Simulation summary

formula; space group; system; theory; remark; result
pair of neutral Li and Br atoms in vacuum; -; vs. Ecm, classical scattering on the repulsive part of V(r), lowest state found; scalar-relativistic LDA; not checked against measurements; "momentum-transfer cross section (at 100 eV) 1.85 Å²; momentum-transfer cross section (at 300 eV) 0.932 Å²; momentum-transfer cross section (at 1000 eV) 0.375 Å²; momentum-transfer cross section (at 3000 eV) 0.138 Å²"
gaseous Mg(tBu)Cl; -; name: (tert-butyl)chloromagnesium; binary-encounter-Bethe (BEB) theory on Hartree-Fock orbitals with an ωB97M-V threshold; not checked against measurements; "total electron-impact ionization cross section at 10 eV 0.343 Å²; total electron-impact ionization cross section at 12 eV 0.811 Å²; total electron-impact ionization cross section at 15 eV 2.67 Å²; total electron-impact ionization cross section at 20 eV 6.63 Å²; total electron-impact ionization cross section at 30 eV 12.0 Å²; total electron-impact ionization cross section at 50 eV 16.2 Å²"
clean (100) facet of MgO; -; etch step CH3Cl(g) → CH3 (on 1 O) + Cl (on 1 Mg) (CH3Cl breaking its C-Cl bond), 1.41 nm² slab model; transition-state theory on rev-vdW-DF2//r2SCAN+rVV10; not checked against measurements; "log10 of the rate of crossing the barrier in s⁻¹ (from the gas at 1 Torr, per free site, 25 °C) -21.3; log10 of the rate of crossing the barrier in s⁻¹ (from the gas at 1 Torr, per free site, 250 °C) -10.9; log10 of the rate of crossing the barrier in s⁻¹ (from the gas at 1 Torr, per free site, 600 °C) -5.2; log10 of the rate constant of crossing the barrier in s⁻¹ (from the adsorbed state, 25 °C) -16.0; log10 of the rate constant of crossing the barrier in s⁻¹ (from the adsorbed state, 250 °C) -3.8; log10 of the rate constant of crossing the barrier in s⁻¹ (from the adsorbed state, 600 °C) 2.7"
Ge(100)-p(2×2) (clean, buckled dimers); -; "surface Ge atom (bonded to 3 Ge, and to Cl of the adsorbate; 0.5 Å below the adsorbate-free surface's top heavy atom) beside reacted ClF3 (split into Cl (on Ge) and 3 × F (on Ge)), surface coverage 0.78 nm⁻²"; r2SCAN ΔSCF on r2SCAN+rVV10 geometries; "a 3p hole stands in for the 3d one; other products may be lower"; "core-level Ge 3d5/2 binding energy (from the vacuum level of the adsorbate-free surface, calibrated to one measured line) 34.30 eV; core-level Ge 3d5/2 binding-energy shift (relative to the substrate's own line) 0.50 eV; initial-state part of the Ge 3d5/2 shift (relative to the substrate's own line) 0.28 eV; final-state (screening) part of the Ge 3d5/2 shift (relative to the substrate's own line) 0.22 eV"
β-Si3N4; P63/m; S on N's site, on the N site with 3 Si neighbours at a mean 1.74 Å, net spin 0 μB at charge -1 and 1 μB at charge -2, in a metastable form at charge -1; HSE06; "it has rearranged away from the named sites; one charge is never the lowest (negative U)"; "transition level above valence band (-1/-2) 4.33 eV; transition level below conduction band (-1/-2) 1.44 eV"
a single Pt adatom on bare NiSi(010), in the setting Pnma, whose b is the shortest axis; -; -; rev-vdW-DF2; "the same calculation in r2SCAN+rVV10 missed its lab check on barriers; probably depends on the cell's size; the thin slab distorts; the surface is metastable, as it has a lower form"; "hopping diffusion barrier in the easiest direction 0.648 eV; hopping diffusion barrier in the second easiest direction 2.168 eV"
amorphous LaAlO3 network; -; reaction La-O + H2O → La-OH + H-O of one molecule with one La-O bond, for cleavage of one typical La–O bond of length 2.5 Å, La center bound to 8 O, departing O bound to 1 Al and 3 La, angles at O of 92°, 98° and 104° to the bond; PBE0-D3(BJ) on r2SCAN+rVV10 geometries; "a learned potential made the glass; the attacked bond doesn't fully break; a higher saddle may lie on the way"; calculated gap of the cell at Γ (at the transition state) 5.94 eV
bixbyite In2O3; Ia-3; Ca on In's site, C2-symmetric In site, charge -1, no free-carrier scattering, 1e20 defects/cm³; HSE06 (partly with r2SCAN force constants) + T-matrix and Boltzmann transport; "the same calculation in r2SCAN missed its lab check on dopants that give free carriers; the defect's scattering is probably a little low"; "lattice thermal conductivity at 300 K (free paths limited by boundaries to 20 nm) 3.66 W/(m K); lattice thermal conductivity at 300 K (free paths limited by boundaries to 100 nm) 6.01 W/(m K); lattice thermal conductivity at 300 K (free paths limited by boundaries to 1000 nm) 9.93 W/(m K)"
wurtzite Al0.67Sc0.33N doped with 16.7% B on the cation sites; -; (0001) growth plane, +2% biaxial strain, disorder represented by a single quasi-random Al24Sc16B8N48 supercell; PBEsol; not checked against measurements; "static permittivity perpendicular to c (at fixed strain) 11.96; static permittivity along c (at fixed strain) 20.28"
Ta adatom on free-standing 1L 1H-MoTe2 with one V_Mo point defect; -; -; rev-vdW-DF2 on r2SCAN+rVV10 geometries; "not checked against measurements; leaving the opening costs more"; barrier to pass through the sheet from its deepest site 7.34 eV
reaction Ru(tmm)(CO)3* + O* → Ru(tmm)(CO)2* + CO2* on Ru(10-11); -; tmm: trimethylenemethane; r2SCAN+rVV10//rev-vdW-DF2; "the same calculation in rev-vdW-DF2 missed its lab check; only an estimate, as no saddle converged"; activation barrier from the separately adsorbed reactants 2.00 eV
otherwise hydrogen-terminated Si(110) surface; -; "reaction Si2H5* + H* → SiH2* + SiH4(g) (elimination from an adsorbed fragment; the group's SiH3 leaves with the other site's H, and its Si atom bonds to that site) at two bonded surface atoms (Si-Si2H5 and Si-H), lateral cell size 1.25 nm²"; transition-state theory on rev-vdW-DF2//r2SCAN+rVV10; "not checked against measurements; a lower path may exist"; "log10 of the rate constant of crossing the barrier in s⁻¹ (400 °C) -6.9; log10 of the rate constant of crossing the barrier in s⁻¹ (600 °C) -2.3; log10 of the rate constant of crossing the barrier in s⁻¹ (800 °C) 0.6; log10 of the rate constant of crossing the barrier in s⁻¹ (1000 °C) 2.6"
tetragonal (P4mm) BaTiO3(001) sandwiched between short-circuited Rh(001) electrodes; -; 17 cation planes thick, ending in TiO2, fcc Rh strained to fit the film, abrupt single-domain model; LDA on r2SCAN+rVV10 geometries; "the same calculation in r2SCAN+rVV10 missed its lab check; carriers spilled into the film in r2SCAN+rVV10, so barriers and fields reflect a pinned band edge, not the interface; includes any change in the interface's bonding"; change in the electron barrier on polarization switching (pointing away from the electrode minus toward it) 0.52 eV
amorphous oxide with a metal composition of In:Ga:Zn = 2:3:1; -; "O atom (bonded to 1 In, 2 Ga and 1 Zn; 2.49 Å from the defect) at an O vacancy holding one H (charge +1; as H on metal; the missing O was bonded to 1 In and 2 Ga; nearest metals Ga at 1.8 Å, In at 2.2 Å, Ga at 2.9 Å, Ga at 3.4 Å and Ga at 3.6 Å)"; r2SCAN; "not checked against measurements; a learned potential made the glass; includes a lasting rearrangement of the glass; without the cell's charged background, about 0.2 eV higher per unit of positive charge; with the core hole its sign may differ"; "initial-state O 1s binding-energy shift (relative to its element's mean in the defect-free film) 0.38 eV; initial-state O 1s binding-energy shift (relative to the same atom without the defect) -0.01 eV"
low-density amorphous InGaZnO4 (5.53 g/cm³); -; O atom (bonded to 2 Ga and 1 Zn at 1.82 to 1.97 Å), no defects, quench #1; r2SCAN with semicore states; "such values missed their lab check; a learned potential made the glass"; quadrupole coupling C_Q of ¹⁷O 5.54 MHz
rutile (TiO2); -; Ga_Ti, charge 0, spin 1/2, about C1 symmetry, nucleus: O with 3 Ti at 1.92 to 2.04 Å, 2.74 Å from the atom with the most spin, mean of 2 alike; HSE06; -; net p spin on the atom (in its PAW sphere) 0.018 electrons